SiFI3 adsorbed on Si-terminated ZrSi2(021) (axes c < a < b) was studied in detailed balance with unit sticking on optB88-vdW//rev-vdW-DF2 (remark: the same calculation in rev-vdW-DF2 missed its lab check on binding energies; some starts fell apart, so it may be short-lived), where its log10 of the rate constant for desorption in s⁻¹ at 200 °C equals 7.8, its log10 of the rate constant for desorption in s⁻¹ at 300 °C equals 9.3 and its log10 of the rate constant for desorption in s⁻¹ at 400 °C equals 10.4.
Within detailed balance with unit sticking on RPBE//rev-vdW-DF2, AlCl3 adsorbed on Al-terminated Ni2Al3(10-11) (remark: the same calculation in rev-vdW-DF2 missed its lab check on binding energies) is found to have a log10 of the rate constant for desorption in s⁻¹ at 200 °C of -2.1, a log10 of the rate constant for desorption in s⁻¹ at 300 °C of 1.0 and a log10 of the rate constant for desorption in s⁻¹ at 400 °C of 3.2.
Within detailed balance with unit sticking on r2SCAN+rVV10//rev-vdW-DF2, Al(acac)(CH₃)₂ on the Mo(111) surface (acac: acetylacetonate) (remark: the same calculation in rev-vdW-DF2 missed its lab check on binding energies) is found to have a log10 of the rate constant for desorption in s⁻¹ at 200 °C of -22.6, a log10 of the rate constant for desorption in s⁻¹ at 300 °C of -15.1 and a log10 of the rate constant for desorption in s⁻¹ at 400 °C of -9.9.
Al(N(CH₃)₂)F₂ adsorbed on Al/Ru-terminated RuAl(110) was studied in detailed balance with unit sticking on optB88-vdW//rev-vdW-DF2 (remark: the same calculation in rev-vdW-DF2 missed its lab check on binding energies), where its log10 of the rate constant for desorption in s⁻¹ at 200 °C equals -6.1, its log10 of the rate constant for desorption in s⁻¹ at 300 °C equals -1.9 and its log10 of the rate constant for desorption in s⁻¹ at 400 °C equals 1.0.
Within detailed balance with unit sticking on rev-vdW-DF2, Al(N(CH₃)₂)2Cl on the Al termination of NiAl(100) (remark: this method missed its lab check on binding energies) is found to have a log10 of the rate constant for desorption in s⁻¹ at 200 °C of -17.2, a log10 of the rate constant for desorption in s⁻¹ at 300 °C of -10.8 and a log10 of the rate constant for desorption in s⁻¹ at 400 °C of -6.2.
Co/Si-terminated CoSi₂(110) with adsorbed CHCNH₂ was studied in detailed balance with unit sticking on optB88-vdW//rev-vdW-DF2 (remark: the same calculation in rev-vdW-DF2 missed its lab check on binding energies), where its log10 of the rate constant for desorption in s⁻¹ at 200 °C equals -11.0, its log10 of the rate constant for desorption in s⁻¹ at 300 °C equals -5.9 and its log10 of the rate constant for desorption in s⁻¹ at 400 °C equals -2.3.
Within detailed balance with unit sticking on optB88-vdW//rev-vdW-DF2, CH₃NC(CH₃)NCH₂ on a NiSi(010) surface terminated by both Ni and Si atoms (indexed with b < a < c) (remark: the same calculation in rev-vdW-DF2 missed its lab check on binding energies) is found to have a log10 of the rate constant for desorption in s⁻¹ at 200 °C of -19.9, a log10 of the rate constant for desorption in s⁻¹ at 300 °C of -13.0 and a log10 of the rate constant for desorption in s⁻¹ at 400 °C of -8.1.
Within detailed balance with unit sticking on optB88-vdW//rev-vdW-DF2, CuI adsorbed on Al/Cu-terminated θ-CuAl₂ (101) slab (remark: the same calculation in rev-vdW-DF2 missed its lab check on binding energies) is found to have a log10 of the rate constant for desorption in s⁻¹ at 200 °C of -17.8, a log10 of the rate constant for desorption in s⁻¹ at 300 °C of -12.0 and a log10 of the rate constant for desorption in s⁻¹ at 400 °C of -7.9.
the (CH₃)₃CNH₂/Pt(111) adsorption system was studied in detailed balance with unit sticking on optB88-vdW//rev-vdW-DF2 (remark: the same calculation in rev-vdW-DF2 missed its lab check on binding energies), where its log10 of the rate constant for desorption in s⁻¹ at 200 °C equals 1.0, its log10 of the rate constant for desorption in s⁻¹ at 300 °C equals 3.8 and its log10 of the rate constant for desorption in s⁻¹ at 400 °C equals 5.7.
Within detailed balance with unit sticking on rev-vdW-DF2, MoBr₃(ads) on hex. MoSi₂(101̄1) (Si-term.) (remark: this method missed its lab check on binding energies; the surface itself rearranges; some starts fell apart, so it may be short-lived) is found to have a log10 of the rate constant for desorption in s⁻¹ at 200 °C of -23.7, a log10 of the rate constant for desorption in s⁻¹ at 300 °C of -16.3 and a log10 of the rate constant for desorption in s⁻¹ at 400 °C of -11.2.
Within detailed balance with unit sticking on optB88-vdW//rev-vdW-DF2, Zr(CH3O)(MeCp)2(CH3) adsorbed on Al-terminated D023-ZrAl3(110) (remark: the same calculation in rev-vdW-DF2 missed its lab check on binding energies) is found to have a log10 of the rate constant for desorption in s⁻¹ at 200 °C of 5.2, a log10 of the rate constant for desorption in s⁻¹ at 300 °C of 7.8 and a log10 of the rate constant for desorption in s⁻¹ at 400 °C of 9.5.
Within detailed balance with unit sticking on optB88-vdW//rev-vdW-DF2, HBr adsorbed on the ScSi (010) face terminated by scandium and silicon (c axis shortest, b axis longest) (remark: the same calculation in rev-vdW-DF2 missed its lab check on binding energies; some starts fell apart, so it may be short-lived) is found to have a log10 of the rate constant for desorption in s⁻¹ at 200 °C of 9.5, a log10 of the rate constant for desorption in s⁻¹ at 300 °C of 10.3 and a log10 of the rate constant for desorption in s⁻¹ at 400 °C of 10.9.
SiCl2 adsorbed on Si-terminated HfSi(210) (axes b < c < a) was studied in detailed balance with unit sticking on RPBE//rev-vdW-DF2 (remark: the same calculation in rev-vdW-DF2 missed its lab check on binding energies), where its log10 of the rate constant for desorption in s⁻¹ at 200 °C equals -0.1, its log10 of the rate constant for desorption in s⁻¹ at 300 °C equals 2.8 and its log10 of the rate constant for desorption in s⁻¹ at 400 °C equals 4.8.
NHNH adsorbed on Ir(100) was studied in detailed balance with unit sticking on RPBE//rev-vdW-DF2 (remark: the same calculation in rev-vdW-DF2 missed its lab check on binding energies), where its log10 of the rate constant for desorption in s⁻¹ at 200 °C equals -5.1, its log10 of the rate constant for desorption in s⁻¹ at 300 °C equals -1.1 and its log10 of the rate constant for desorption in s⁻¹ at 400 °C equals 1.7.
AlCl on the Al/Cu-terminated η2-CuAl(001) surface, with a the longest and b the shortest cell axis was studied in detailed balance with unit sticking on r2SCAN+rVV10//rev-vdW-DF2 (remark: the same calculation in rev-vdW-DF2 missed its lab check on binding energies), where its log10 of the rate constant for desorption in s⁻¹ at 200 °C equals -6.1, its log10 of the rate constant for desorption in s⁻¹ at 300 °C equals -2.3 and its log10 of the rate constant for desorption in s⁻¹ at 400 °C equals 0.4.
Within detailed balance with unit sticking on RPBE//rev-vdW-DF2, Si/Ti-terminated Ti₅Si₃(0001) with adsorbed SiH₃OCH(CH₃)₂ (remark: the same calculation in rev-vdW-DF2 missed its lab check on binding energies; the program warned about an electronic state) is found to have a log10 of the rate constant for desorption in s⁻¹ at 200 °C of 0.9, a log10 of the rate constant for desorption in s⁻¹ at 300 °C of 4.0 and a log10 of the rate constant for desorption in s⁻¹ at 400 °C of 6.2.
Al(Me-amd)I2 on Al₃Sc(111) terminated by both Al and Sc (Me-amd: N,N'-dimethylacetamidinate) was studied in detailed balance with unit sticking on r2SCAN+rVV10//rev-vdW-DF2 (remark: the same calculation in rev-vdW-DF2 missed its lab check on binding energies; an adsorbate has partly split; some starts fell apart, so it may be short-lived), where its log10 of the rate constant for desorption in s⁻¹ at 200 °C equals -2.2 and its log10 of the rate constant for desorption in s⁻¹ at 300 °C equals 1.5.
Ru(acac)2(CO)2 adsorbed on Ru/Si-terminated CsCl-type RuSi(110) (acac: acetylacetonate) was studied in detailed balance with unit sticking on rev-vdW-DF2 (remark: this method missed its lab check on binding energies), where its log10 of the rate constant for desorption in s⁻¹ at 400 °C equals 14.0.
Within detailed balance with unit sticking on RPBE//rev-vdW-DF2, Co(Me-amd)2 adsorbed on Co/Si-terminated CoSi(100) (Me-amd: N,N'-dimethylacetamidinate) (remark: the same calculation in rev-vdW-DF2 missed its lab check on binding energies) is found to have a log10 of the rate constant for desorption in s⁻¹ at 200 °C of -1.4 and a log10 of the rate constant for desorption in s⁻¹ at 300 °C of 2.9.
Within detailed balance with unit sticking on rev-vdW-DF2, cyclo[CH₂CH₂CH₂CH₂CH₂CH₂] on Si/Ti-terminated (131)-oriented TiSi₂ (C54 structure type, axes chosen so that a < b < c) (remark: this method missed its lab check on binding energies) is found to have a log10 of the rate constant for desorption in s⁻¹ at 200 °C of 7.7, a log10 of the rate constant for desorption in s⁻¹ at 300 °C of 9.0 and a log10 of the rate constant for desorption in s⁻¹ at 400 °C of 10.0.
Within detailed balance with unit sticking on optB88-vdW//rev-vdW-DF2, CH3CHCH2 adsorbed on Si-terminated Mo5Si3(110) (remark: the same calculation in rev-vdW-DF2 missed its lab check on binding energies) is found to have a log10 of the rate constant for desorption in s⁻¹ at 200 °C of 3.6, a log10 of the rate constant for desorption in s⁻¹ at 300 °C of 6.1 and a log10 of the rate constant for desorption in s⁻¹ at 400 °C of 7.7.
Within detailed balance with unit sticking on optB88-vdW//rev-vdW-DF2, Rh(acac)(CO)₂/Rh(100) (acac: acetylacetonate) (remark: the same calculation in rev-vdW-DF2 missed its lab check on binding energies) is found to have a log10 of the rate constant for desorption in s⁻¹ at 200 °C of -22.8, a log10 of the rate constant for desorption in s⁻¹ at 300 °C of -15.3 and a log10 of the rate constant for desorption in s⁻¹ at 400 °C of -10.1.
Hf/N-terminated HfN(100) with adsorbed CH₃Cl was studied in detailed balance with unit sticking on optB88-vdW//rev-vdW-DF2 (remark: the same calculation in rev-vdW-DF2 missed its lab check on binding energies), where its log10 of the rate constant for desorption in s⁻¹ at 200 °C equals 8.6, its log10 of the rate constant for desorption in s⁻¹ at 300 °C equals 9.6 and its log10 of the rate constant for desorption in s⁻¹ at 400 °C equals 10.3.